DFT results

| compound | space group | system | method | N(E) within ~0.4 eV of EF [states/eV per atom] |
|---|---|---|---|---|
| A15 Nb3Ge | Pm-3n | rhodium-on-germanium substitution, 1 out of 8 | DFT-HSE06 | 0.751 |